- A15 Ta3Au [Pm-3n], vanadium incorporated on the Ta sublattice, 1-in-24 replacement: optB88-vdW density of states within about 0.4 eV of the Fermi level 1.116 states/eV per atom, spin polarisation near the Fermi level 1.97 %, net spin moment of the cell 2.481 μB, largest spin moment on one atom 0.851 μB
- TiCu2Al [Fm-3m], Zn substituting for Ti, 1 in 8: r²SCAN+SOC density of states within about 0.4 eV of the Fermi level 0.385 states/eV per atom
- PtTe2 [P-3m1], Sb substituting for Te, 1 in 18: vdW-DF-cx density of states within about 0.4 eV of the Fermi level 0.370 states/eV per atom
- Cr2Ti3CN4 [R3m], Sn incorporated on the Ti sublattice (SnTi) (site 3 of 3), 1-in-12 replacement: r²SCAN+rVV10 density of states within about 0.4 eV of the Fermi level 0.287 states/eV per atom, spin polarisation near the Fermi level -6.11 %, net spin moment of the cell 20.14 μB, largest spin moment on one atom 2.485 μB
- karelianite (vanadium sesquioxide), Cd incorporated on the vanadium sublattice (Cd_V), 1-in-16 replacement: DFT (r2SCAN) density of states within about 0.4 eV of the Fermi level 0.415 states/eV per atom, spin polarisation near the Fermi level 99.47 %, net spin moment of the cell 29 μB, largest spin moment on one atom 1.717 μB
- Mo2IrRh [Pmm2]: v2-sregTM density of states within about 0.4 eV of the Fermi level 0.771 states/eV per atom
- Nb4MoCN4 [P3m1], neutral Nb vacancy (VNb) (site 4 of 4), 40-atom host supercell: optB88-vdW density of states within about 0.4 eV of the Fermi level 0.296 states/eV per atom
- Y8ZnP3Te4 [R-3m]: DFT-PBEsol density of states within about 0.4 eV of the Fermi level 0.441 states/eV per atom